ordered Cs0.5Rb0.5PbI3 in Pmn21; DFT (PBEsol); ρ_calc 5.410 g/cm³; ⟨d_NN⟩ 3.285 angstrom; a-axis length 4.744 angstrom; b-axis lattice constant 10.34 angstrom; c 17.45 angstrom; avg. distance from Cs to its 9 NNs 3.928 angstrom
Sc3CuAl3Si2 in P-62m; r2SCAN meta-GGA; ρ_calc 3.702 g/cm³; ⟨d_NN⟩ 2.605 angstrom; a-axis length 6.633 angstrom; c 3.950 angstrom; average distance from the Cu site to its 9 nearest neighbors 2.598 angstrom